Calculated properties

clean a-Al2O3 surface, HfCl4 adsorbed on a full inhibitor layer of (dimethylamino)trimethylsilane (bound by SiMe3(NMe2) → SiC4H12N* + CH3*; 0.9 per nm²), 1.11 nm² supercell by HSE06-D3(BJ)//r2SCAN+rVV10 (remark: not checked against measurements; includes a rearrangement of the surface; one patch of a glass that a learned potential made) => molecular ΔE_ads (negative for binding) -2.68 eV
w-Ga0.75Sc0.25N:Lu with Lu at 2.08% of cation sites, σ = 0, Ga35Sc12LuN48 SQS (one configuration), homogeneous P reversal, wurtzite → h-BN-like → inverted wurtzite by DFT-PBEsol (remark: the same calculation in r2SCAN+rVV10 missed its lab check; real films switch at far lower fields) => intrinsic switching field from the maximum slope of the energy path, forward 22.7 MV/cm, backward-switching intrinsic Ec, from the steepest gradient of the energy–polarization path 22.6 MV/cm
copper dialuminide (No. 140), vacancy-assisted Zn migration, Al-site substitutional–vacancy pair, vacancy also on the Al site by PBEsol on r2SCAN geometries (remark: not checked against measurements) => Eb(solute–vacancy), with Eb > 0 for attraction 0.13 eV
C54 TiSi2 (Fddd), Al on Ti's site by DFT-PBEsol (remark: not checked against measurements) => P_min, lowest principal value of the elastic dipole tensor Pij (P > 0 for expansion) -1.0 eV, second-largest principal component of the elastic dipole tensor (positive if the defect expands the lattice) 1.5 eV, highest principal component of the elastic dipole tensor, P_max (positive for expansion of the host) 4.6 eV
anatase TiO2 supercell of 16 formula units with 1 Ti replaced by Pb and 1 O vacancy, most stable configuration found, fully relaxed, Pm symmetry, ideal anatase axes, a ≤ b by PBEsol on r2SCAN+rVV10 geometries (remark: not checked against measurements) => site-averaged aa component of the Ti Born effective charge tensor 6.22 e, bb component of the Born effective charge tensor averaged over Ti sites 6.40 e, average c-axis Born charge of titanium 5.56 e, site-averaged aa component of the Pb Born effective charge tensor 2.51 e, bb component of the Born effective charge tensor averaged over Pb sites 4.24 e, average c-axis Born charge of lead 3.36 e
neutral P atom interacting with a neutral Mn atom in vacuum, lowest-energy state found, with respect to the isolated atoms by scalar-relativistic Hartree-Fock (remark: not checked against measurements) => interaction potential at an internuclear distance of 0.2 Å 7234.8 eV, interaction potential at an internuclear distance of 0.25 Å 4638.9 eV, interaction potential at an internuclear distance of 0.3 Å 3043.9 eV, interaction potential at an internuclear distance of 0.35 Å 2062.6 eV, interaction potential at an internuclear distance of 0.4 Å 1451.7 eV, interaction potential at an internuclear distance of 0.45 Å 1053.6 eV
the gas-phase abstraction GeCl2 + SiH3 → GeCl + SiH3Cl by ωB97M-V//ωB97X-D3(BJ) => κ_Eck at 100 °C for the highest-lying TS 1, κ_Eck at 200 °C for the highest-lying TS 1, κ_Eck at 300 °C for the highest-lying TS 1, κ_Eck at 400 °C for the highest-lying TS 1
Co-doped Σ5 (001) twist grain boundary in fcc Cu, solute at the Cu site with the most free volume, 1 atom per 0.64 nm² by DFT-r2SCAN (remark: this method missed its lab check) => solute segregation energy, referenced to a substitutional site in bulk Cu (negative values favour segregation) -0.06 eV
gallium(III) arsenide (No. 216), (111) ISF, normal strain of +3% across the plane (positive = tensile), σ⊥ held at the resulting value and its work included by PBEsol on r2SCAN geometries => −eΔφ across the fault, going toward the cation face (φ = electrostatic potential) -0.005 eV
amorphous InGaZnO4 quenched at 3 K/ps, Ga atom (bonded to 5 O; 2.93 Å from the defect) at interstitial H (charge +1; as a hydroxyl; nearest metals Zn at 2.4 Å, Zn at 2.4 Å, In at 2.5 Å, Ga at 2.6 Å and Ga at 2.9 Å) by DFT-r2SCAN (remark: such values missed their lab check; a learned potential made the glass; includes a lasting rearrangement of the glass) => ⁷¹Ga QCC (C_Q) 18.5 MHz, quadrupolar asymmetry parameter ηQ 0.24
bcc Mo Σ3 (112)[1-10] symmetric tilt grain boundary containing Zn solute, 0.73 nm² per solute atom by DFT-r2SCAN (remark: this method missed its lab check) => segregation energy at the most stable site, relative to a substitutional site in bulk Mo (negative = favorable segregation) -0.20 eV
single N-for-O substitution in an amorphous oxide with cation composition In:Ga:Zn = 3:1:2, mean across sites, EF at CBM, reservoirs ½N2 and ½O2 by DFT-r2SCAN (remark: a learned potential made the glass; not checked against measurements, and a related check on crystals missed; a single hole may be bound too weakly) => formation energy at charge 0 4.61 eV
surface-hydroxylated m-ZrO2(-111) (4.5 OH_br/nm²), reacted HCOOH (split into CHO2 (on Zr) and H (on O)), surface concentration Γ = 0.75 nm⁻² by r2SCAN on r2SCAN+rVV10 geometries (remark: other products may be lower) => adsorbate-induced vacuum level shift relative to the adsorbate-free surface -0.17 eV
P21/c monoclinic phase of Hf0.5Zr0.5O2 with Al dopants at 12.5% of cation sites and charge-neutralizing O vacancies at 3.12% of sites, zero stress, one Hf14Zr14Al4O62 special quasirandom structure (SQS) by DFT (LDA) (remark: not checked against measurements) => mean electronic dielectric constant 4.93
gaseous CrO2Cl(NH2)⁺, doublet, cation of: amidochlorodioxochromium by ωB97X-D3(BJ) => chromium–oxygen distance (centre to ligand) 1.522 Å, R_Cr–Cl 2.060 Å, R_Cr–N 1.971 Å, chlorine–chromium–nitrogen angle 107 degrees, chlorine–chromium–oxygen angle 114 degrees, nitrogen–chromium–oxygen angle 105 degrees
amorphous In-Ga-O with In:Ga = 1:1, In atom (neighbours O at 2.06, 2.07, 2.10 and 2.12 Å; nearest metal Ga at 3.18 Å; 2.13 Å from the defect) at an O vacancy (charge +1; the missing O was bonded to 2 In and 1 Ga; nearest metals Ga at 2.0 Å, In at 2.1 Å, In at 2.2 Å, Ga at 3.7 Å and In at 3.7 Å) by HSE06 on r2SCAN geometries (remark: not checked against measurements; a learned potential made the glass; this method's Ga and In couplings were 30 to 70% too small in two measured radicals; the isotropic part lacks core polarization; this form is never the stable one in HSE06) => a_iso(¹¹⁵In) 1002 MHz, principal hyperfine parameter Aii of ¹¹⁵In (smallest in magnitude) 973 MHz, principal ¹¹⁵In hyperfine coupling constant of intermediate magnitude 978 MHz, largest-magnitude principal value of the ¹¹⁵In hyperfine tensor 1057 MHz
reaction [Fe(NH3)2(H2O)4]³⁺ + NH3 ⇌ [Fe(NH3)3(H2O)3]³⁺ + H2O in aqueous solution by ωB97M-V/SMD//B3LYP-D4 with 12 explicit outer waters (remark: this method missed its lab check; the method's mean absolute error on like measurements is 1.8 log units) => log10 of the association constant at 25 °C 2.1, ΔrG° at 25 °C -12.0 kJ mol⁻¹
initially bare bixbyite In2O3(111), after adsorbing 20.3 H per nm², reaction 1/2 H2(g) → H(surface), 1.78 nm² cell by RPBE//r2SCAN+rVV10 (remark: not checked against measurements; a rebuilt layer, which a real surface needn't reach; electrons probably enter the slab's conduction band, so it's sensitive to the cell and method) => cumulative average reaction energy up to this coverage, starting from zero 0.02 eV, average reaction energy from 13.5 per nm² to this coverage 0.19 eV
monoclinic (P21/c) ZrO2 with Sr on 6.25% of the cation sites and compensating vacancies on 3.12% of the O sites, with the dopants filling adjacent cation planes in turn, normal to the polar phase's c axis, stress-free, Zr30Sr2O62 cell by DFT-PBEsol (remark: not checked against measurements) => mean electronic dielectric constant 5.16
neutral Si atom interacting with a neutral K atom in vacuum, lowest state found, impact parameter b = 0, vs. Ecm by scalar-relativistic CCSD(T) (remark: not checked against measurements) => closest-approach distance at 1 eV 2.151 Å, closest-approach distance at 3 eV 1.928 Å, closest-approach distance at 10 eV 1.551 Å, closest-approach distance at 30 eV 1.251 Å, closest-approach distance at 100 eV 0.954 Å, closest-approach distance at 300 eV 0.660 Å
single interstitial Sb atom in a-W2N, seeded in the largest open-volume sites and relaxed, site-averaged by PBEsol on r2SCAN geometries (remark: not checked against measurements; a learned potential made the glass; the glass settled further at some sites) => heat of solution relative to bulk Sb 0.08 eV
NH3 adsorbed on bare RuAl(110), coverage 1.00 per nm², intact by r2SCAN+rVV10 => shortest bond length between an N atom of the adsorbate and an Ru atom of the surface 2.22 Å, largest Δr(N–H) upon adsorption 0.000 Å
the aqueous cleavage of the Ti-N bond of Ti(OH)3-NHTi(OH)3 (a cluster model of the oxidised surface of a nitride of Ti) by H2SO4, 3 further explicit waters, etchant at 1 mol/L, its parts already together, an alternative to the lowest path found, a path on which the metal first binds the new group by LC-ωPBE-D3(BJ)/SMD//B3LYP-D4 (remark: this method missed its lab check; the metal has fewer neighbors than in many solids, so may react far more easily than its film; the metal may hold too few waters; ωB97M-V's barriers on metals are below measured ones; forms with a further bridge, which can be much lower, were left out) => activation free energy at 25 °C (largest rise from the reactants or any earlier minimum) 51.7 kJ mol⁻¹
GeH(OH)2⁺ + OH dissociation channel of isolated GeH(OH)3⁺ by ωB97M-V//ωB97X-D3(BJ) (remark: not checked against measurements) => fragmentation energy at 0 K 1.20 eV